First-principles data

[MACE-MPA-0 (machine-learned potential)] HfTa2WC4 (space group R3m): atomic volume = 11.2 Å3/atom